Calculated properties

At the rev-vdW-DF2 level, NH2 adsorbed on TiN(111), with a full layer of O in the places of the next N, and H on one O in three (coverage 1.08 per nm², intact) (remark: an idealized termination; at best metastable, as a reacted form is lower in r2SCAN+rVV10; a bond of the surface opens) shows a shortest bond from adsorbate N to surface Ti of 1.90 Å.